Calculated properties

RbPbRhF₆ (rubidium lead rhodium fluoride) (F-43m) was studied in OFR2, where its directionally averaged hole effective mass (harmonic mean) equals 5.152 m0.